First-principles data

Experimentally, MnUO4 (Imma) has a density of 7.38 g/cm³ (directly measured, about 2% below X-ray density). Within r²SCAN+U, MnUO4 [Imma] is found to have a density of 7.57 g/cm³ and an energy above competing phases of 14 meV/atom.

Within r2SCAN meta-GGA, LiFe4AlO8 [R3m] is found to have a density of 4.51 g/cm³ and a cohesive energy of 5.32 eV/atom.

CsFeTiO4 [P6_3] was studied in r²SCAN+U, where its density equals 3.71 g/cm³.

Ca2AuSb [Fm-3m] was studied in r2SCAN meta-GGA, where its density equals 6.30 g/cm³ and its energy above competing phases equals 21 meV/atom.

Within r²SCAN+rVV10, SrSm2Se4 [I-42d] is found to have a density of 6.58 g/cm³ and an energy above competing phases of 9 meV/atom.

Na2CdO2 [C2] was studied in r2SCAN meta-GGA, where its density equals 4.45 g/cm³ and its cohesive energy equals 3.09 eV/atom.

Within r²SCAN+rVV10, MgHgSiS4 [I-4] is found to have a density of 4.07 g/cm³, an energy above competing phases of 50 meV/atom and a cohesive energy of 3.66 eV/atom.

In the lab, FeMoO4 (β (MnMoO4 type, monoclinic), C2/m) shows a density of 4.368 g/cm³ (X-ray density). Within r2SCAN meta-GGA, wolframite-type FeMoO4 [P2/c] is found to have a density of 5.58 g/cm³, an energy above competing phases of 19 meV/atom, a cohesive energy of 5.52 eV/atom and a states at Fermi level of 0.40 per eV per atom.

Within GGA-PBE, Ba2MgP2 [Ibam] is found to have a density of 3.97 g/cm³ and a cohesive energy of 3.47 eV/atom.

Na2MnIrO6 [C2/m] was studied in r²SCAN+U, where its density equals 6.25 g/cm³ and its states at Fermi level equals 0.11 per eV per atom.

RbScO2 [P6_3/mmc] was studied in r2SCAN meta-GGA, where its density equals 4.61 g/cm³, its energy above competing phases equals -27 meV/atom and its cohesive energy equals 5.55 eV/atom.

Within GGA-PBE, LiBaVO4 [P6_3] is found to have a density of 3.88 g/cm³, an energy above competing phases of 21 meV/atom and a cohesive energy of 5.74 eV/atom.

Mg3PCl3 [Pm-3m] was studied in r²SCAN+rVV10, where its density equals 2.49 g/cm³, its energy above competing phases equals 44 meV/atom and its cohesive energy equals 3.53 eV/atom.

K2CrMnP2 [Pccm] was studied in r2SCAN meta-GGA, where its density equals 3.02 g/cm³, its energy above competing phases equals 27 meV/atom, its cohesive energy equals 3.09 eV/atom and its states at Fermi level equals 0.37 per eV per atom.

CuPtAsS3 [P2_1] was studied in r2SCAN meta-GGA, where its density equals 6.98 g/cm³, its cohesive energy equals 3.86 eV/atom and its states at Fermi level equals 0.216 per eV per atom.

Ni3V2S6 [C2/m] was studied in r2SCAN meta-GGA, where its density equals 4.57 g/cm³, its energy above competing phases equals 32 meV/atom and its cohesive energy equals 4.52 eV/atom.